Mn2Pd4InP (R-3m) was studied in DFT (PBEsol), where its S-wave velocity of the polycrystalline material equals 1.948 km/s and its Debye temperature (elastic) equals 267.3 K.
Within r2SCAN meta-GGA, CoPd3Sn4 (P-3m1) (remark: doubtful) is found to have a S-wave velocity of the polycrystalline material of 2.207 km/s and a Debye temperature (elastic) of 275.3 K.
Ge2SeTe (Cm) was studied in DFT (PBEsol), where its S-wave velocity of the polycrystalline material equals 2.318 km/s and its Debye temperature (elastic) equals 264.4 K.
TaV3O8 (R-3) (on the lattice of TaIr3O8) was studied in r2SCAN meta-GGA, where its S-wave velocity of the polycrystalline material equals 2.751 km/s and its Debye temperature (elastic) equals 430.6 K.